DFT results

Task: estimate the r2SCAN result for niobium carbide (NbC) (Fm3̄m) (under uniaxial tension along [100], all other stress components relaxed).
Answer: effective elastic modulus of the slowest sound wave at tensile strain ε = 5% 152.0 GPa

Task: estimate the r2SCAN result for SiC (P63mc) (wurtzite structure, in shear on (0001) along [2-1-10], other stresses relaxed).
Answer: ρv² of the slowest elastic wave under 28% shear strain 44.3 GPa

Task: estimate the r2SCAN result for tantalum trialuminide (TaAl₃) (I4/mmm) (D0₂₂, isotropic in-plane tension of (110), free to relax along the normal).
Answer: minimum acoustic tensor eigenvalue ρv² under 8% biaxial strain 46.4 GPa and minimum acoustic tensor eigenvalue ρv² under 12% biaxial strain 32.3 GPa

Task: estimate the r2SCAN result for platinum dialuminide (PtAl₂) (Fm3̄m) (CaF2-type, (110) biaxial tension, equal in-plane strains, zero out-of-plane normal stress) (remark: past the first instability in r2SCAN).
Answer: minimum acoustic tensor eigenvalue ρv² under 4% biaxial strain 6.6 GPa and minimum acoustic tensor eigenvalue ρv² under 4.5% biaxial strain -2.0 GPa

Task: estimate the r2SCAN result for CdTe (F-43m) (in uniaxial strain normal to (111), lateral lattice held).
Answer: effective elastic modulus of the slowest sound wave at tensile strain ε = 12% 7.1 GPa

Q: What does r2SCAN give for disilicon dinitride oxide (Si₂N₂O) (Cmc2₁) (sinoite structure (c < b < a), shear system (001)[010], all other stresses zero)?
A: The ρv² of the slowest elastic wave under 21% shear strain is 33.0 GPa.

Q: What does r2SCAN give for cobalt disilicide (CoSi₂) (Fm3̄m) (cubic fluorite, shear plane (110), shear direction [001], all other σ_ij = 0) (remark: past the first instability in r2SCAN)?
A: The ρv² of the slowest elastic wave under 14% shear strain is 7.8 GPa.

Task: estimate the PBEsol result for trinickel aluminide (Ni₃Al) (Pm3̄m) (AuCu₃-type structure, shear strain on (111) in [11̄0], with all other stresses allowed to relax).
Answer: ρv² of the slowest elastic wave under 10.5% shear strain 15.4 GPa

Task: estimate the r2SCAN result for Hf (P63/mmc) (in tension along [10-10], other stresses relaxed).
Answer: effective elastic modulus of the slowest sound wave at tensile strain ε = 5% 40.6 GPa

Q: What does r2SCAN give for zirconia (ZrO₂) (Pca2₁) (polar orthorhombic structure with a > c > b, pulled along [001], all other stress components relaxed to zero)?
A: The effective elastic modulus of the slowest sound wave at tensile strain ε = 7.5% is 42.5 GPa.

Task: estimate the r2SCAN result for RuSi (Pm-3m) (in tension along [210], other stresses relaxed) (remark: past the first instability in r2SCAN).
Answer: effective elastic modulus of the slowest sound wave at tensile strain ε = 7.5% 52.4 GPa, effective elastic modulus of the slowest sound wave at tensile strain ε = 10% 40.4 GPa and effective elastic modulus of the slowest sound wave at tensile strain ε = 15% 22.2 GPa

Task: estimate the r2SCAN result for WC (P-6m2) (WC-type structure, in tension along [0001], other stresses relaxed) (remark: past the first instability in r2SCAN).
Answer: effective elastic modulus of the slowest sound wave at tensile strain ε = 15% 127.1 GPa and effective elastic modulus of the slowest sound wave at tensile strain ε = 22.5% 48.2 GPa

Task: estimate the PBEsol result for nickel (Ni) (Fm3̄m) (under uniaxial tension along [211], all other stress components relaxed) (remark: past the first instability in PBEsol).
Answer: effective elastic modulus of the slowest sound wave at tensile strain ε = 10% -1.2 GPa, effective elastic modulus of the slowest sound wave at tensile strain ε = 12.5% -15.2 GPa and effective elastic modulus of the slowest sound wave at tensile strain ε = 15% -25.9 GPa

Task: estimate the r2SCAN result for silicon nitride (Si₃N₄) (P31c) (α-Si₃N₄-type, tension along [21̄1̄0] under uniaxial stress).
Answer: effective elastic modulus of the slowest sound wave at tensile strain ε = 17.5% 65.6 GPa

Q: What does r2SCAN give for aluminum phosphide (AlP) (F4̄3m) (under uniaxial tension along [100], all other stress components relaxed)?
A: The effective elastic modulus of the slowest sound wave at tensile strain ε = 20% is 9.1 GPa, the effective elastic modulus of the slowest sound wave at tensile strain ε = 27.5% is 3.7 GPa and the effective elastic modulus of the slowest sound wave at tensile strain ε = 30% is 2.1 GPa.

Q: What does r2SCAN give for FeAl (Pm-3m) (in tension along [110], other stresses relaxed) (remark: a lower, probably false magnetic state was set aside; run without spin, though a magnetic state lies lower at the highest stress; past the first instability in r2SCAN)?
A: The effective elastic modulus of the slowest sound wave at tensile strain ε = 7.5% is 47.5 GPa, the effective elastic modulus of the slowest sound wave at tensile strain ε = 10% is 39.8 GPa, the effective elastic modulus of the slowest sound wave at tensile strain ε = 15% is 26.2 GPa and the effective elastic modulus of the slowest sound wave at tensile strain ε = 22.5% is 10.6 GPa.

Task: estimate the r2SCAN result for chromium disilicide (CrSi₂) (P6₂22) (C40-type structure, fully relaxed shear deformation in the (112̄1)[11̄00] system).
Answer: ρv² of the slowest elastic wave under 21% shear strain 18.6 GPa